1. gas-phase dissociative ionization e⁻ + CH2C≡CH → CHCCH⁺ + H + 2 e⁻, parent molecule: propargyl radical: r2SCAN-D4//ωB97X-D3(BJ) (remark: not checked against measurements) thermochemical threshold energy at 0 K 13.04 eV
2. dissociative electron attachment to gas-phase AgCl(N₂) yielding Cl⁻ and Ag(N₂): PBE0-D3(BJ)//ωB97X-D3(BJ) (remark: not checked against measurements; a ligand is only loosely held, with no true bond) thermochemical threshold energy at 0 K 0.11 eV